Simulation summary

hydroxylated anatase TiO2(001) slab with 4.7 terminally bound OH per nm² of surface, surface Ti atom (bonded to 5 O, and to F of the adsorbate; 1.6 Å below the adsorbate-free surface's top heavy atom; one of 2 alike) beside reacted XeF2 (split into Xe (with no bond to the surface) and 2 × F (on Ti)), adsorption density 0.78 nm⁻² by r²SCAN ΔSCF on r²SCAN+rVV10 geometries (remark: its lab check passed, but had no case like this; the real surface's full reconstruction is left out; other products may be lower; less sure for a transition metal in a compound) => ΔBE(Ti 2p3/2) vs. the substrate peak 0.01 eV, initial-state part of BE(Ti 2p3/2) − BE(substrate Ti 2p3/2) -0.35 eV, final-state component of the Ti 2p3/2 CLS (referenced to the substrate line) 0.36 eV
clean C54-TiSi2(001), surface Ti atom (bonded to 8 Si, and to F of the adsorbate; level with the adsorbate-free surface's top heavy atom) beside intact adsorbed CH3F, adsorption density 0.64 nm⁻² by PBEsol ΔSCF on r²SCAN+rVV10 geometries (remark: its lab check passed, but had no case like this; the thin slab distorts; the surface is metastable, as it has a lower form) => ΔBE(Ti 2p3/2) vs. the substrate peak 0.59 eV
bare TiN(100), surface Ti atom (bonded to 5 N, and to F of the adsorbate; 0.1 Å below the adsorbate-free surface's top heavy atom; one of 2 alike) beside intact adsorbed CF2, coverage 0.86 per nm² by PBEsol ΔSCF on r²SCAN+rVV10 geometries (remark: its lab check passed, but had no case like this) => ΔBE(Ti 2p3/2) vs. the substrate peak 0.03 eV
pristine β-Si3N4(0001), Ti atom (in C6H18N3Ti; bonded to 3 N, and to 3 N of the surface) of reacted Ti(NMe2)4 (split into C6H18N3Ti (on N and Si) and C2H6N (on Si)), adsorption density 0.67 nm⁻² by r²SCAN ΔSCF on r²SCAN+rVV10 geometries (remark: not checked against measurements; the surface is metastable, as it has a lower form; other products may be lower; less sure, as electrons probably drifted into a level that the hole pulls down; less sure for a transition metal in a compound) => core-level Ti 2p3/2 binding-energy shift (relative to Ti bonded to 4 N in gaseous Ti(NMe2)4) 1.74 eV, final-state (screening) part of the Ti 2p3/2 shift (relative to Ti bonded to 4 N in gaseous Ti(NMe2)4) -1.76 eV
bare bixbyite In2O3(111), Ti atom (in Cl3Ti; bonded to 3 Cl, and to 3 O of the surface) of reacted TiCl4 (split into Cl3Ti (on In and O) and Cl (on In)), coverage 0.56 per nm² by r²SCAN ΔSCF on r²SCAN+rVV10 geometries (remark: not checked against measurements; other products may be lower; less sure, as electrons probably drifted into a level that the hole pulls down; less sure for a transition metal in a compound) => ΔBE(Ti 2p3/2) vs. gas-phase TiCl4 (reference Ti bonded to 4 Cl) -1.95 eV, screening term in ΔEB(Ti 2p3/2) relative to Ti bound to 4 Cl in TiCl4(g) -1.56 eV
hydroxylated hexagonal La2O3(0001), with 10.0 OH per nm², Ti atom (in C4H13N2OTi; bonded to O and 2 N, and to 2 O of the surface) of the adsorbed product of the step O-Ti(NMe2)3* + H2O → O-Ti(NMe2)2(OH)* + HNMe2 (earlier: Ti(NMe2)4 binds at O-H and loses NMe2 as HNMe2), coverage 0.83 per nm² by r²SCAN ΔSCF on r²SCAN+rVV10 geometries (remark: not checked against measurements; one of several forms of this termination; the surface is metastable, as it has a lower form; the product may have lower forms; a little less sure, as it converged slowly; less sure for a transition metal in a compound) => core-level Ti 2p3/2 binding-energy shift (relative to Ti bonded to 4 N in gaseous Ti(NMe2)4) -0.67 eV, final-state (screening) part of the Ti 2p3/2 shift (relative to Ti bonded to 4 N in gaseous Ti(NMe2)4) -0.63 eV
bare NiSi(010), in the setting Pnma, whose b is the shortest axis, Ti atom (bonded to 4 I, and to 3 Si and 4 Ni of the surface) of intact adsorbed TiI4, coverage 0.89 per nm² by PBEsol ΔSCF on r²SCAN+rVV10 geometries (remark: not checked against measurements; the thin slab distorts; the surface is metastable, as it has a lower form; partly dissociated, with a bond stretched by over 18%; at best metastable, as a reacted form is lower; less sure for a transition metal in a compound) => core-level Ti 2p3/2 binding-energy shift (relative to Ti bonded to 4 I in gaseous titanium tetraiodide, after adding the adsorbate-free surface's work function) -3.64 eV
adsorbate-free Co (0001) facet, Ti atom (in C6H18N3Ti; bonded to 3 N, and to 2 Co of the surface) of the adsorbed product of the step Ti(NMe2)4 → Ti(NMe2)3* + NMe2*, adsorption density 1.19 nm⁻² by r²SCAN ΔSCF on r²SCAN+rVV10 geometries (remark: not checked against measurements; the product may have lower forms; less sure for a transition metal in a compound) => core-level Ti 2p3/2 binding-energy shift (relative to Ti bonded to 4 N in gaseous Ti(NMe2)4, after adding the adsorbate-free surface's work function) -0.92 eV, initial-state part of the Ti 2p3/2 shift (relative to Ti bonded to 4 N in gaseous Ti(NMe2)4, after adding the adsorbate-free surface's work function) 2.12 eV, final-state (screening) part of the Ti 2p3/2 shift (relative to Ti bonded to 4 N in gaseous Ti(NMe2)4, after adding the adsorbate-free surface's work function) -3.04 eV